DFT results

Within rev-vdW-DF2, decomposition of adsorbed Si(CH3)2 to adsorbed SiCH3 and adsorbed CH3 on the Ru(0001) surface is found to have a Si-C distance in the transition state (breaking bond) of 2.28 Å, a magnitude of the transition state's imaginary frequency (rigid slab) of 155 cm-1, a net Bader charge on the adsorbate in the transition state of 0.39 e and a zero-point correction to the forward barrier of -0.01 eV.
Al(CH3)2Cl2* dissociation to Al(CH3)2Cl* + Cl* on the (110) face of the γ phase of TiAl, Al-terminated was studied in optB88-vdW//rev-vdW-DF2 (remark: the same calculation in rev-vdW-DF2 missed its lab check; no saddle was found on the path), where its energy of the proposed path's top above the adsorbed reactant equals 0.64 eV.
Within RPBE ΔSCF on r²SCAN+rVV10 geometries, a C atom (bonded to 3 H and N; one of 4 alike) of intact adsorbed SiMe2(NMe2)2 on uncovered (110) face of molybdenum (surface concentration Γ = 0.89 nm⁻²) (remark: not checked against measurements; at best metastable, as a reacted form is lower) is found to have a core-level C 1s binding-energy shift (relative to C bonded to 3 H and N in gaseous SiMe2(NMe2)2, after adding the adsorbate-free surface's work function) of -0.56 eV.
Within rev-vdW-DF2, dissociation of adsorbed cyclo[CH(CH3)CH2CH2CH2CH2] into cyclo[C(CH3)CH2CH2CH2CH2]* and H* on Rh(211) is found to have a C-H distance in the transition state (breaking bond) of 1.46 Å, a magnitude of the transition state's imaginary frequency (rigid slab) of 698 cm-1, a net Bader charge on the adsorbate in the transition state of 0.10 e and a zero-point correction to the forward barrier of -0.15 eV.
Within HSE06 (relaxed in HSE06), substitutional F at the O site in a-InGaZnO with In:Ga:Zn = 4:2:3 (O site originally coordinated by Ga (1.80 Å), Zn (1.89 Å) and In (2.14 Å), E_F at the CBM, referenced to ½F2 and ½O2) (remark: a learned potential made the glass; not checked against measurements; one site in one model; the ion has left its site, so it's more like an interstitial near a neutral vacancy) is found to have a formation energy (charge -1) of 0.65 eV.
Within r²SCAN+rVV10, the reaction O-H* + MoCp2H2 → O-MoH(C5H5)2* + H2 (MoCp2H2 = bis(cyclopentadienyl)dihydridomolybdenum) at a full inhibitor layer of (dimethylamino)trimethylsilane (bound by SiMe3(NMe2) + H* → SiC3H9* + C2H7N; 2.8 per nm²), less one molecule per cell, on amorphous SiO2 with 4.1 OH/nm² (1.45 nm² supercell) (remark: a spectator ligand has slipped on or left its metal; one patch of a glass that a learned potential made; the slab has a lower form) is found to have a Bader charge of the reacting O atom at the transition state of -1.54 e and a Bader charge of the reacting Mo atom at the transition state of 1.53 e.
An In atom (bonded to 5 O; 3.38 Å from the defect) at interstitial H (charge +1; as a hydroxyl; nearest metals Ga at 2.2 Å, Ga at 2.5 Å, Ga at 2.7 Å, In at 2.8 Å and Ga at 3.3 Å) in amorphous In-Ga-Zn oxide (In:Ga:Zn = 2:2:1) was studied in HSE06 on r²SCAN geometries (remark: such values missed their lab check, which had only other elements; a learned potential made the glass), where its quadrupole coupling C_Q of ¹¹⁵In equals -411 MHz.
Heusler LiNi2Sn (r2SCAN-optimized geometry) was studied in r²SCAN + spin-orbit coupling + Boltzmann transport with a constant mean free path (remark: the same calculation in r2SCAN missed its lab check; the lattice has imaginary phonons at 295 K in one or more functionals), where its ordinary weak-field Hall coefficient at 295 K (negative if electron-like) equals 0.091 ×10⁻¹⁰ m³/C.